Task: estimate the r2SCAN on HSE06 geometries result for substitutional Sb on the Zn site in ZnO (charge +2, spin 1/2, about C3v symmetry, nucleus: Sb with 4 O at 1.99 Å, part of the defect and with the most spin) (remark: this charge is never the stable one).
Answer: e²qQ/h for ¹²¹Sb -27.8 MHz and net spin within the atom's Voronoi cell 0.216 electrons

Q: What does r2SCAN on HSE06 geometries give for substitutional Sb on the N site in beta-Si3N4 in P63/m, No. 176 (charge -1, spin 1/2, on the N site with 3 Si at a mean 1.74 Å, about Cs symmetry, nucleus: Sb with 3 Si at 2.36 to 2.39 Å, part of the defect, 2.36 Å from the atom with the most spin) (remark: this charge is never the stable one)?
A: The e²qQ/h for ¹²¹Sb is 373 MHz and the net spin within the atom's Voronoi cell is 0.004 electrons.

Q: What does DD-PBE0 on HSE06 geometries give for substitutional Sb on the Hf site in HfZrO4 in Pc, No. 7 (polar orthorhombic phase, Hf and Zr in alternate (001) planes, charge -2, spin 1/2, about C1 symmetry, nucleus: Sb with 5 O at 2.04 to 2.45 Å, part of the defect, 3.32 Å from the atom with the most spin) (remark: this charge is never the stable one; a lower, rearranged state exists)?
A: The e²qQ/h for ¹²¹Sb is 224 MHz and the net spin within the atom's Voronoi cell is 0.056 electrons.

Q: What does r2SCAN on HSE06 geometries give for substitutional Sb on the N site in GaN (charge +1, spin 1/2, about C1 symmetry, nucleus: Sb with 4 Ga at 2.40 to 2.48 Å, part of the defect and with the most spin)?
A: The e²qQ/h for ¹²¹Sb is -662 MHz and the net spin within the atom's Voronoi cell is 0.366 electrons.

Q: What does HSE06 give for a Sb-vacancy complex in Si (charge -2, spin 1/2, about D3d symmetry, nucleus: Sb with 6 Si at 2.82 to 2.83 Å, part of the defect, 2.82 Å from the atom with the most spin) (remark: probably depends on the cell's size; sensitive to the k-mesh)?
A: The e²qQ/h for ¹²¹Sb is -150 MHz, the EFG asymmetry parameter η is 0.00, the net spin within the atom's Voronoi cell is 0.071 electrons, the s-orbital spin population in the atom's PAW sphere is 0.118 electrons and the l = 1 component of the spin population in the atom's PAW sphere is -0.017 electrons.

Q: What does HSE06 give for substitutional Sb on the Zr site in m-ZrO2 (charge 0, spin 1/2, about C1 symmetry, nucleus: Sb with 6 O at 2.01 to 2.30 Å, part of the defect and with the most spin) (remark: this charge is never the stable one)?
A: The e²qQ/h for ¹²¹Sb is 131 MHz, the EFG asymmetry parameter η is 0.44, the net spin within the atom's Voronoi cell is 0.336 electrons, the s-orbital spin population in the atom's PAW sphere is 0.355 electrons, the l = 1 component of the spin population in the atom's PAW sphere is 0.043 electrons and the d-projected spin magnetization within the atom's PAW sphere is -0.005 electrons.

Task: estimate the PBEsol on HSE06 geometries result for Sb on Ga's site in InGaZnO4 in P2/m (Ga and Zn ordered in rows, charge +1, spin 1/2, about Cs symmetry, nucleus: Sb with 5 O at 1.94 to 2.15 Å, part of the defect and with the most spin) (remark: this charge is never the stable one).
Answer: e²qQ/h for ¹²¹Sb 57.1 MHz and net spin within the atom's Voronoi cell 0.234 electrons